Calculated properties

With r²SCAN ΔSCF on HSE06 geometries, we obtain for a Hf atom (bonded to 6 O at 2.00 to 2.25 Å; 2.6 Å from the defect's centre; 0.1 Å into the amorphous HfO2 from the interface) at an O vacancy (charge +2; 2.0 Å into the amorphous HfO2 from the interface) in a stack of non-crystalline HfO₂ layer over a non-crystalline InGa₃Zn₂O₈ underlayer (remark: atoms' shifts narrowly missed their lab check; one small model of the interface; the frozen core made Hf's shifts 21% too large in test molecules) a ΔBE (Hf 4f, same atom, with defect minus without) of 0.74 eV. With PBEsol ΔSCF on HSE06 geometries, we obtain for a Hf atom (bonded to 7 O at 2.05 to 2.32 Å; bonded to the added O; 3.2 Å into the amorphous HfO2 from the interface) at interstitial O (charge 0; 2.8 Å into the amorphous HfO2 from the interface) in a stack of amorphous HfO2 on amorphous In3GaZn2O8 (remark: atoms' shifts narrowly missed their lab check; one small model of the interface; includes a wider rearrangement of the stack; atoms move off their sites; the frozen core made Hf's shifts 21% too large in test molecules) a Hf 4f CLS vs. mean BE inside defect-free a-HfO₂ of 0.36 eV, a Hf 4f core-level shift in the initial-state approximation, relative to the average for atoms inside the amorphous HfO₂ in the absence of the defect of 0.42 eV and a core-hole screening part of the hafnium 4f XPS peak shift from the mean position inside the defect-free amorphous HfO₂ layer of -0.06 eV. With PBEsol ΔSCF on r²SCAN geometries, we obtain for a Hf atom (bonded to 6 O at 2.06 to 2.25 Å and 1 H at 2.15 Å; bonded to the added H; 2.7 Å into the monoclinic HfO2(010) from the electrode's outer plane) at interstitial H (1.3 Å outside the electrode's outer plane) in a stack of monoclinic HfO2(010) between W(110) electrodes with 5.6 more O per nm² (remark: atoms' shifts narrowly missed their lab check; one small model of the interface; without the defect, a final state screened by an electron from the metal, up to 1 eV under the poorly screened one; a final state screened by an electron from the metal, up to 1 eV under the poorly screened one; the frozen core made Hf's shifts 21% too large in test molecules) a ΔBE (Hf 4f, same atom, with defect minus without) of 0.18 eV, a Hf 4f binding-energy shift excluding final-state screening, vs. the same atom with no defect of 0.19 eV and a final-state component of the Hf 4f CLS vs. the same atom in the defect-free cell of -0.01 eV. Calculations on Ga on Al's site next to Hf on Al's site in wurtzite AlN [P63mc] (charge -1, atom: Hf with 4 N at 2.02 to 2.19 Å, part of the defect) with PBEsol ΔSCF on r²SCAN geometries (remark: such values missed their lab check, which had only other elements; the frozen core may make Hf's shifts 10 to 20% too large) yield a Hf 4f core-level binding energy shift relative to substitutional Hf on the Al site in charge state +1 of -1.70 eV. Calculations on a Hf atom (bonded to 6 O at 1.90 to 2.79 Å; 2.4 Å from the defect's centre; 0.9 Å into the monoclinic HfO2 from the interface) at an O vacancy (charge +2; 2.5 Å into the monoclinic HfO2 from the interface) in a stack of monoclinic HfO₂(001)/amorphous SiO₂ stack with PBEsol ΔSCF on HSE06 geometries (remark: atoms' shifts narrowly missed their lab check; one small model of the interface; the frozen core made Hf's shifts 21% too large in test molecules) yield a Hf 4f core-electron binding energy (CEBE) minus its mean inside the monoclinic HfO₂ without the defect of 0.67 eV, an initial-state Hf 4f binding-energy shift with respect to the mean peak position inside the monoclinic HfO₂ without the defect of 0.51 eV and a core-hole screening contribution to the Hf 4f binding energy shift, referenced to the average over interior sites of defect-free m-HfO₂ of 0.16 eV. With r²SCAN ΔSCF on HSE06+D3(BJ) geometries, we obtain for a Hf atom (bonded to 1 H at 1.89 Å and 5 O at 2.04 to 2.12 Å; bonded to the added H; 5.4 Å into the amorphous HfO2 from the interface) at interstitial H (charge -1; 6.6 Å into the amorphous HfO2 from the interface) in a stack of amorphous HfO2 on monolayer WSe2 (remark: atoms' shifts narrowly missed their lab check; one small model of the interface; includes a wider rearrangement of the stack; the frozen core made Hf's shifts 21% too large in test molecules) a ΔBE (Hf 4f, same atom, with defect minus without) of -0.77 eV. With HSE06 ΔSCF, we obtain for a Hf atom (bonded to 6 O at 2.06 to 2.30 Å; 2.1 Å from the defect's centre; 4.0 Å into the orthorhombic Hf0.5Zr0.5O2 from the interface) at an O vacancy (charge -2; 4.5 Å into the orthorhombic Hf0.5Zr0.5O2 from the interface) in a stack of Hf₀.₅Zr₀.₅O₂ (orthorhombic, (100) orientation) on SiO₂ (amorphous) (remark: atoms' shifts narrowly missed their lab check; one small model of the interface; the alloy is an ordered stand-in; the frozen core made Hf's shifts 21% too large in test molecules) a ΔE_B(Hf 4f) relative to the mean defect-free o-Hf₀.₅Zr₀.₅O₂ line of -1.10 eV. With r²SCAN ΔSCF on HSE06 geometries, we obtain for a Hf atom (bonded to 7 O at 2.01 to 2.71 Å; 2.7 Å from the defect's centre; 3.9 Å into the amorphous HfO2 from the interface) at interstitial H (charge +1; 1.8 Å into the amorphous HfO2 from the interface) in a stack of non-crystalline HfO₂ layer over a non-crystalline InGaZn₄O₇ underlayer (remark: atoms' shifts narrowly missed their lab check; one small model of the interface; the frozen core made Hf's shifts 21% too large in test molecules) a ΔBE (Hf 4f, same atom, with defect minus without) of 0.53 eV. Calculations on a Hf atom (bonded to 6 O at 1.96 to 2.33 Å; 2.3 Å from the defect's centre; 0.6 Å into the amorphous HfO2 from the interface) at an O vacancy (charge 0; 1.3 Å into the amorphous In2O3 from the interface) in a stack of non-crystalline HfO₂ layer over a non-crystalline In₂O₃ underlayer with r²SCAN ΔSCF on HSE06 geometries (remark: atoms' shifts narrowly missed their lab check; one small model of the interface; the frozen core made Hf's shifts 21% too large in test molecules) yield a Hf 4f CLS vs. mean BE inside defect-free a-HfO₂ of -0.41 eV. Calculations on a Hf atom (bonded to 1 H at 1.98 Å and 6 O at 2.06 to 2.29 Å; bonded to the added H; 2.7 Å into the monoclinic HfO2(010) from the electrode's outer plane) at interstitial H (1.6 Å into the monoclinic HfO2(010) from the electrode's outer plane) in a stack of (010)-oriented monoclinic HfO₂ between (110)-oriented molybdenum electrodes with an additional 5.6 oxygen atoms per square nanometre with r²SCAN ΔSCF (remark: atoms' shifts narrowly missed their lab check; one small model of the interface; the shift's zero is unsure by a few tenths of an eV; the frozen core made Hf's shifts 21% too large in test molecules) yield a BE(Hf 4f) − mean BE(Hf 4f in defect-free monoclinic HfO₂(010), 3–5.5 Å from the metal) of -0.73 eV. With HSE06 ΔSCF, we obtain for a Hf atom (bonded to 7 O at 2.03 to 2.35 Å; 2.8 Å from the defect's centre; 3.1 Å into the amorphous HfO2 from the interface) at an O vacancy with added H (charge +1; 1.7 Å into the amorphous HfO2 from the interface) in a stack of HfO2 on Si(001) (remark: atoms' shifts narrowly missed their lab check; one small model of the interface; atoms move off their sites; the passivant doesn't stay bonded at the defect; the frozen core made Hf's shifts 21% too large in test molecules) a Hf 4f CLS vs. mean BE inside defect-free a-HfO₂ of 0.31 eV. With PBEsol ΔSCF on r²SCAN geometries, we obtain for a Hf–Mg defect pair (HfZr–MgZr) in monoclinic ZrO₂ [P2₁/c] (charge -2, atom: Hf with 7 O at 2.08 to 2.27 Å, part of the defect) (remark: such values missed their lab check, which had only other elements; the frozen core may make Hf's shifts 10 to 20% too large) a Hf 4f core-level binding energy shift relative to substitutional Hf on the Zr site in charge state 0 of -0.36 eV. With r²SCAN ΔSCF, we obtain for Ba on Hf's site next to F on O's site in monoclinic HfO2 [P21/c] (charge -3, on the O site with 3 Hf at 2.04 to 2.14 Å, atom: Hf with 1 F at 2.04 Å and 6 O at 2.11 to 2.32 Å, 2.0 Å from the defect) (remark: such values missed their lab check, which had only other elements; the frozen core may make Hf's shifts 10 to 20% too large) a Hf 4f core-level shift relative to the perfect crystal of -1.64 eV, a Hf 4f initial-state CLS vs. defect-free bulk of -0.81 eV and a final-state term of the Hf 4f CLS (referenced to the defect-free bulk) of -0.83 eV. With PBEsol ΔSCF on r²SCAN geometries, we obtain for a Hf atom (bonded to 5 O at 1.98 to 2.24 Å and 2 Pt at 3.03 to 3.06 Å; 3.6 Å from the defect's centre; 3.0 Å into the monoclinic HfO2(010) from the electrode's outer plane) at C on O's site (1.3 Å outside the electrode's outer plane) in a stack of m-HfO₂(010) clad between Pt(111) electrode layers (remark: atoms' shifts narrowly missed their lab check; one small model of the interface; atoms move off their sites; the shift's zero is unsure by a few tenths of an eV; the frozen core made Hf's shifts 21% too large in test molecules) a BE(Hf 4f) − mean BE(Hf 4f in defect-free monoclinic HfO₂(010), 3–5.5 Å from the metal) of -0.10 eV, an initial-state term of ΔE_B(Hf 4f) relative to the mean E_B at 3–5.5 Å from the metal in defect-free monoclinic HfO₂(010) of 0.36 eV and a core-hole screening contribution to the Hf 4f BE shift, referenced to the average over sites 3–5.5 Å from the metal in defect-free m-HfO₂(010) of -0.46 eV. With HSE06 ΔSCF on HSE06+D3(BJ) geometries, we obtain for a Hf atom (bonded to 5 O at 1.92 to 2.17 Å; 2.3 Å from the defect's centre; 6.7 Å into the amorphous HfO2 from the interface) at an O vacancy (charge 0; 5.2 Å into the amorphous HfO2 from the interface) in a stack of 1L WS₂ covered by amorphous HfO₂ (remark: atoms' shifts narrowly missed their lab check; one small model of the interface; the frozen core made Hf's shifts 21% too large in test molecules) a ΔBE (Hf 4f, same atom, with defect minus without) of -0.60 eV. Calculations on a Hf–H defect pair (Hf_Al–Hᵢ) in rhombohedral LaAlO₃ (charge 0, atom: Hf with 1 H at 1.88 Å and 6 O at 2.02 to 2.10 Å, part of the defect) with PBEsol ΔSCF on r²SCAN geometries (remark: such values missed their lab check, which had only other elements; the frozen core may make Hf's shifts 10 to 20% too large) yield a Hf 4f core-level binding energy shift relative to substitutional Hf on the Al site in charge state +1 of -0.41 eV. With PBEsol ΔSCF on HSE06 geometries, we obtain for a Hf atom (bonded to 6 O at 2.01 to 2.22 Å; 2.2 Å from the defect's centre; 1.1 Å into the orthorhombic Hf0.5Zr0.5O2 from the interface) at an O vacancy (charge +2; at the interface) in a stack of orthorhombic Hf0.5Zr0.5O2(100) on amorphous Al2O3 (remark: atoms' shifts narrowly missed their lab check; one small model of the interface; the alloy is an ordered stand-in; the frozen core made Hf's shifts 21% too large in test molecules) a ΔE_B(Hf 4f) relative to the mean defect-free o-Hf₀.₅Zr₀.₅O₂ line of 0.97 eV, an initial-state part of the Hf 4f shift relative to the mean line inside the orthorhombic Hf₀.₅Zr₀.₅O₂ without the defect of 0.88 eV and a core-hole screening contribution to the Hf 4f BE shift, referenced to the average over interior sites of defect-free o-Hf₀.₅Zr₀.₅O₂ of 0.09 eV. Calculations on a Hf–N defect pair (HfY–NO) in cubic Y₂O₃ [Ia3̄] (charge 0, on the Y site with 6 O at 2.25 to 2.33 Å, atom: Hf with 1 N at 2.03 Å and 5 O at 2.12 to 2.24 Å, part of the defect) with r²SCAN ΔSCF (remark: such values missed their lab check, which had only other elements; the frozen core may make Hf's shifts 10 to 20% too large) yield a Hf 4f core-level binding energy shift relative to substitutional Hf on the Y site in charge state +1 of -0.96 eV, an initial-state term of ΔE_B(Hf 4f) (reference: Hf on the Y site, defect charge +1) of -0.79 eV and a core-hole screening contribution to the Hf 4f binding-energy shift with respect to substitutional Hf_Y with charge +1 of -0.17 eV. With HSE06 ΔSCF, we obtain for a Hf atom (bonded to 5 O at 1.93 to 2.17 Å; 2.2 Å from the defect's centre; 0.8 Å into the amorphous SiO2 from the SiO2/Hf0.5Zr0.5O2 interface nearest the channel's lower face) at an O vacancy (charge 0; 0.8 Å into the amorphous SiO2 from the SiO2/Hf0.5Zr0.5O2 interface nearest the channel's lower face) in a stack of Hf0.5Zr0.5O2/SiO2 on Si(001) (remark: atoms' shifts narrowly missed their lab check; one small model of the interface; atoms move off their sites; without the defect, a final state kept from drawing electrons into an empty level; a final state kept from drawing electrons into an empty level; the frozen core made Hf's shifts 21% too large in test molecules) a ΔBE (Hf 4f, same atom, with defect minus without) of -0.37 eV. With HSE06 ΔSCF, we obtain for a Hf atom (bonded to 5 O at 1.90 to 2.23 Å and 1 Ga at 2.96 Å; 1.9 Å from the defect's centre; 1.9 Å into the amorphous HfO2 from the interface at the Ga face (0001) of GaN) at an O vacancy (charge 0; 2.5 Å into the amorphous HfO2 from the interface at the Ga face (0001) of GaN) in a stack of HfO2 on GaN(0001) (remark: atoms' shifts narrowly missed their lab check; one small model of the interface; atoms move off their sites; the frozen core made Hf's shifts 21% too large in test molecules) a ΔBE (Hf 4f, same atom, with defect minus without) of -0.36 eV. Calculations on a Hf atom (bonded to 5 O at 1.97 to 2.23 Å; bonded to the added O; 2.6 Å into the monoclinic HfO2(001) from the electrode's outer plane) at interstitial O (0.9 Å outside the electrode's outer plane) in a stack of MIM structure with a monoclinic HfO₂(001) dielectric and TiN(111) electrodes with LAK ΔSCF on r²SCAN geometries (remark: atoms' shifts narrowly missed their lab check; one small model of the interface; without the defect, a final state screened by an electron from the metal, up to 1 eV under the poorly screened one; a final state screened by an electron from the metal, up to 1 eV under the poorly screened one; the frozen core made Hf's shifts 21% too large in test molecules) yield a ΔBE (Hf 4f, same atom, with defect minus without) of 0.06 eV.